DFT results

Calculations on a slab model of the orthorhombic Pca21 Hf₀.₅Zr₀.₅O₂ (111) surface (free-standing, 6 cation layers) (polar axis c, Hf and Zr in alternate planes, with 1 × (OH⁻ added on the positive face and H⁺ added on the negative face), doped with 1 La for Hf and 1 interstitial H per 45 Å² cell, dopants in the outermost cation layer at the polarization's negative face) with PBEsol on r²SCAN+rVV10 geometries (remark: the same calculation in r2SCAN+rVV10 missed its lab check) yield a relative energy of La at this site vs. the film center (negative if more stable here) of -2.073 eV per La.